DFT results

## amorphous In-Ga-O with In:Ga = 1:1, In atom (bonded to 6 O; 3.02 Å from the defect) at an O vacancy holding one H (charge -1; as H on metal; the missing O was bonded to 3 In and 1 Ga; nearest metals Ga at 1.5 Å, In at 2.4 Å, In at 2.4 Å, In at 2.5 Å and Ga at 3.6 Å)
r2SCAN results
remark: such values missed their lab check, which had only other elements; a learned potential made the glass; it may ionize in a larger cell; metals trap two of the electrons, and in HSE06 such forms are almost never as stable as charge +1
¹¹⁵In quadrupole coupling C_Q (eQV_zz/h): 206 MHz
η<sub>Q</sub>: 0.79